{"compound": "Ru4Cu3Ag2", "space_group": "Imm2", "system": "at a pressure of 4 GPa", "method": "PBEsol", "density of states within about 0.2 eV of the Fermi energy [states/eV per atom]": 0.910}
{"compound": "CrNi5C2N2", "space_group": "Cm", "system": "at a pressure of 1.5 GPa", "method": "PBEsol", "density of states within about 0.2 eV of the Fermi energy [states/eV per atom]": 0.562}
{"compound": "C5Cl3MnO5Sn", "space_group": "P21/c", "system": "-2% (001) biaxial strain", "method": "rVV10", "computed minimum direct band gap [eV]": 3.077}
{"compound": "In3S4", "space_group": "Cmmm", "system": "-1% strain applied along the [010] axis", "method": "vdW-DF-cx", "remark": "doubtful", "elastic strain energy [meV/atom]": 0.664}